Simulation summary

amorphous HfO2 with 6.7 OH per nm², reaction ethanedithiol → C2H5S2* + H* (by S-H scission; ethanedithiol = 1,2-ethanedithiol), 1.19 nm² cell by ωB97M-V//r2SCAN+rVV10 (remark: not checked against measurements; one patch of a glass that a learned potential made) -> ΔEr for forming the adsorbed products from the non-interacting reactants -0.81 eV
amorphous hydrogenated silicon carbonitride (a-SiCN:H) containing 39 at.% hydrogen (Si36N22C28H54 model), reaction Si-H + H2O → Si-OH + H2 of one molecule with one Si-H bond, at one Si–H bond of length 1.49 Å chosen for a low saddle-point energy, with nearest neighbours 1 H, 2 N and 1 C for the attacked atom and 1 Si for the leaving atom by PBE0-D3(BJ) on r2SCAN+rVV10 geometries (remark: the same calculation in r2SCAN+rVV10 missed its lab check on reaction energies; the glass is a bond-switching model) -> ΔE_rxn (vs. free molecule + empty glass, by-product removed to the gas phase, negative = favourable) -1.00 eV
surface reaction Rh(CO)(ads) → Rh(ads) + CO(ads) on Rh(111) (O precoverage 7.9 nm⁻²), supercell area of 1.01 nm² by rev-vdW-DF2 (remark: this method puts whole depositions too far uphill; the layer rearranges into a higher form than its reference, and a lower one may exist; the search may have missed a lower arrangement of the layer) -> reaction energy relative to isolated adsorbed species, without coadsorbate interactions -0.07 eV
dried a-SiO2 substrate with strained Si exposed at the surface and free OH at 1.4 groups/nm², reaction SiCl4 → SiCl3* + Cl* (opening one of the surface's Si-O bonds), surface cell area 1.45 nm² by ωB97M-V//r2SCAN+rVV10 with a CCSD(T) cluster correction (remark: not checked against measurements; one patch of a glass that a learned potential made; the slab has a lower form) -> ΔEr for forming the adsorbed products from the non-interacting reactants -1.41 eV
reaction Mo((CH3)3CN)2(N(CH3)2)(NH2)* → Mo((CH3)3CN)2(NH2)* + N(CH3)2* on Mo/N-terminated β-Mo2N(001) by r2SCAN+rVV10//rev-vdW-DF2 (remark: this method puts whole depositions too far uphill; the program warned about an electronic state) -> reaction energy relative to isolated adsorbed species, without coadsorbate interactions 0.72 eV
bare molybdenum(110), reaction Mo(cht)(CO)3 → Mo(cht)(CO)2* + CO* (Mo(cht)(CO)3 = tricarbonyl(cycloheptatriene)molybdenum) at a full inhibitor layer of trimethoxy(propyl)silane (bound by Si(nPr)(OMe)3 → SiC5H13O2* + CH2O* + ½ H2; 2.0 per nm²), less one molecule per cell,, surface cell area 1.54 nm² by r2SCAN+rVV10 (remark: not checked against measurements; the inhibitors move aside, over an unknown barrier) -> ΔEr for forming the adsorbed products from the non-interacting reactants -5.96 eV
amorphous hydrogenated silicon carbonitride (a-SiCN:H) containing 21 at.% hydrogen (Si46N32C26H28 model), reaction Si-H + NH3 → Si-NH2 + H2 of one molecule with one Si-H bond, r(Si–H) = 1.49 Å, one bond selected for low ETS, attacked Si CN = 1 (H) + 3 (C), leaving H CN = 1 (Si) by rev-vdW-DF2 on r2SCAN+rVV10 geometries (remark: the same calculation in r2SCAN+rVV10 missed its lab check on reaction energies; the glass is a bond-switching model; this glass's gap and easiest reactions may be those of defects) -> ΔE_rxn (vs. free molecule + empty glass, by-product removed to the gas phase, negative = favourable) -0.55 eV
Langmuir–Hinshelwood step acac(ad) + O(ad) → CH3C(O)CHC(CH2)O(ad) + OH(ad) on Ru(10-15), acac: acetylacetonate by RPBE//rev-vdW-DF2 (remark: not checked against measurements) -> reaction energy relative to isolated adsorbed species, without coadsorbate interactions 0.47 eV
amorphous Si3N4 with 4.3 NH2 and 4.3 NH per nm², reaction HexSH → C6H13S* + H* (by S-H scission, opening one of the surface's Si-N bonds; HexSH = hexanethiol), 1.16 nm² cell by r2SCAN+rVV10 (remark: not checked against measurements; its edge-sharing tetrahedra may be unusually reactive; one patch of a glass that a learned potential made; the slab has a lower form) -> ΔEr for forming the adsorbed products from the non-interacting reactants -0.88 eV
otherwise H-covered 4H-SiC(000-1) with bilayer steps, reaction CH3* + H* → CH2* + H2(g) (elimination from an adsorbed fragment; the group's H leaves with the other site's H, and its C atom bonds to that site) at an atom of a step's edge and a top atom bonded to it (Si-CH3 and C-H), 2.62 nm² cell by rev-vdW-DF2//r2SCAN+rVV10 (remark: not checked against measurements) -> E_rxn to fully separated products 3.08 eV, E_rxn, adsorbed final state, no desorption 3.01 eV, desorption energy of the gaseous product 0.07 eV
the reaction NH* + O* → OH* + N* on Co/Si-terminated CoSi(100) by rev-vdW-DF2 (remark: not checked against measurements) -> reaction energy relative to isolated adsorbed species, without coadsorbate interactions 0.49 eV
the reaction CH3CH* → CH3* + CH* on Si-terminated hexagonal MoSi2(10-11) by RPBE//rev-vdW-DF2 (remark: not checked against measurements) -> reaction energy relative to isolated adsorbed species, without coadsorbate interactions 0.13 eV